Simulation summary

PbTl, thin film exposing the (11-20) face, approx. thickness: 10 Å, orientation: {110} (parent cubic basis) by DFT-LDA → lattice constant a 5.865 Å, lattice constant b 5.913 Å, mean distance to the nearest neighbour 3.272 Å, height between the outermost atoms 8.296 Å
ordered NaCl<sub>0.75</sub>Br<sub>0.25</sub> in Immm, substitutional Mg impurity at the Na site (Mg<sub>Na</sub>) (site 1 of 3), 6.25% Mg doping, -0.75% biaxial strain in the (100) plane by DFT (PBE) → lattice constant a 5.738 Å, lattice constant b 5.886 Å, lattice constant c 11.45 Å, mean distance from the doped site to its 6 nearest neighbours 2.694 Å, change in volume per atom 0.892 %
α-AsRh<sub>2</sub> by r2SCAN meta-GGA → lattice constant a 5.696 Å [experiment: a = 5.674 Å (α, anti-CaF2 type (C1))]
Ag<sub>2</sub>Y<sub>3</sub>, thin film exposing the (100) face, ~8 Å thick by DFT (PBE) → lattice constant a 3.765 Å, lattice constant b 8.341 Å, mean distance to the nearest neighbour 2.983 Å, height between the outermost atoms 6.244 Å
IrSi<sub>2</sub>Ti in P2<sub>1</sub>/m by DFT (PBEsol) → lattice constant a 4.643 Å, lattice constant b 3.992 Å, lattice constant c 6.105 Å
Ag6SnSb in Pmm2 by DFT (PBE) → lattice constant a 4.841 Å, lattice constant b 6.094 Å, lattice constant c 5.337 Å
CGe<sub>3</sub> in P-4m2, substitutional Ga impurity at the Ge site (Ga<sub>Ge</sub>) (site 2 of 4), dopant: Ga, 4.17% by DFT (PBEsol) → lattice constant a 3.596 Å, lattice constant c 10.43 Å, mean distance from the doped site to its 4 nearest neighbours 2.131 Å, change in volume per atom 0.007 %
tungsten trioxide (WO<sub>3</sub>) in Cmcm, +2.4% biaxial strain in the (010) plane by DFT (PBE) → lattice constant a 5.645 Å, lattice constant b 5.419 Å, lattice constant c 7.718 Å
CaFeCoP2 in I-4m2 by DFT (PBE) → lattice constant a 3.789 Å, lattice constant c 9.974 Å, density 5.028 g/cm³, mean distance to the nearest neighbour 2.373 Å, shortest distance between two atoms 2.216 Å
MnNiTe<sub>2</sub> in R-3m by DFT (PBEsol) → lattice constant a 3.819 Å, lattice constant c 18.95 Å, density 7.674 g/cm³, mean distance to the nearest neighbour 2.682 Å, shortest distance between two atoms 2.649 Å
InGaN2 in R3m, Pb substituting for Ga, 1 in 7 by DFT (PBE) → lattice constant a 3.441 Å, lattice constant c 16.85 Å, mean distance from the doped site to its 4 nearest neighbours 2.303 Å, change in volume per atom 3.666 %
ordered Sn<sub>0.5</sub>Ge<sub>0.5</sub>S<sub>0.5</sub>Se<sub>0.5</sub> in R3m by r2SCAN meta-GGA → lattice constant a 3.981 Å, lattice constant c 21.55 Å, density 5.092 g/cm³, mean distance to the nearest neighbour 2.675 Å, shortest distance between two atoms 2.654 Å